DFT results

| Formula | Space group | Method | Result |
|---|---|---|---|
| Ac(CN2)I | P2_1/m | r2SCAN shifted to the HSE06 gap | refractive index at long wavelengths 2.19; electronic permittivity 4.80; refractive index at 589 nm 2.26; birefringence at long wavelengths 0.435; birefringence at 589 nm 0.488; Abbe number 23 |
| Tl2PaI4Br2 | C2/m | r2SCAN+rVV10 shifted to the HSE06 gap | refractive index at long wavelengths 2.04; electronic permittivity 4.15; refractive index at 589 nm 2.10; birefringence at long wavelengths 0.056; birefringence at 589 nm 0.064; Abbe number 24 |
| Rb3CaMn2Br9 | P-3m1 | r2SCAN+U+rVV10 shifted to the HSE06 gap | refractive index at long wavelengths 1.80; electronic permittivity 3.25; refractive index at 589 nm 1.84; birefringence at long wavelengths 0.000; birefringence at 589 nm 0.000; Abbe number 29 |
| Li2GdTmF8 | I-4 | r2SCAN shifted to the HSE06 gap | refractive index at long wavelengths 1.46; electronic permittivity 2.13; refractive index at 589 nm 1.47; birefringence at long wavelengths 0.011; birefringence at 589 nm 0.012; Abbe number 130 |
| NaNd2RuO6 | P21/c | r2SCAN shifted to the HSE06 gap | refractive index at long wavelengths 2.21; electronic permittivity 4.89; refractive index at 589 nm 2.32; birefringence at long wavelengths 0.059; birefringence at 589 nm 0.066; Abbe number 12 |
| Ag2CuP2O7 | C2/c | r2SCAN shifted to the HSE06 gap | refractive index at long wavelengths 1.78; electronic permittivity 3.18; refractive index at 589 nm 1.84; birefringence at long wavelengths 0.032; birefringence at 589 nm 0.040; Abbe number 16 |
| α-Cu7PSe6 | - | r2SCAN shifted to the HSE06 gap | refractive index at long wavelengths 3.23; electronic permittivity 10.4; refractive index at 589 nm 3.62; birefringence at long wavelengths 0.042; birefringence at 589 nm 0.029; onset of direct absorption at 1 per μm 0.78 eV |
| HgSbF6 | P4_2/mcm | r2SCAN shifted to the HSE06 gap | refractive index at long wavelengths 1.98; electronic permittivity 3.92; birefringence at long wavelengths 0.300; birefringence at 589 nm 0.816; onset of direct absorption at 1 per μm 1.52 eV; calculated onset above band gap 0.42 eV |